According to DFT-LDA, Mg3Zn4Te7 in Cm (remark: doubtful: it includes the strain energy of another functional's geometry) has a heat of formation of -0.47 eV atom⁻¹.
At the PET-OMat-S (machine-learned potential) level, Ba2LuBiAu2Te6 in C2/m shows a mean atomic volume of 32.9 Å^3/atom.